tetragonal ZnCdTe$_{2}$ (space group I$\bar{4}$2d) by the relaxation of a second structure type (r²SCAN) -> DFT energy gap shift ΔE$_{g}$ (initial phase → α-NaFeO$_{2}$-type polymorph) -1.42 eV, volumetric change ΔV/V on adopting the α-NaFeO$_{2}$ structure type -18.6 %